Within r²SCAN, CoTe2Tl (#164) (remark: the magnetic order is undecided) is found to have a largest atomic moment of 0.18 μB, a magnetisation of 0.01 T, a size of the spin polarisation at Fermi level of 20 % and a lead of parallel spins over the best other order of 0.0 meV per magnetic atom.